low-density a-InGaZnO4 (ρ = 4.75 g/cm³), O atom (of a hydroxyl; neighbours In at 2.13 Å (which has 5 O), In at 2.14 Å (6 O); H at 0.965 Å; 0.96 Å from the defect) at interstitial H (charge +1; as a hydroxyl; nearest metals In at 2.6 Å, In at 2.7 Å, Zn at 3.0 Å, Zn at 3.6 Å and Zn at 3.8 Å)
functional: r2SCAN ΔSCF
remark: a learned potential made the glass; without the cell's charged background, about 0.2 eV higher per unit of positive charge
O 1s XPS binding energy shift vs. the mean over O atoms in the defect-free film: 1.99 eV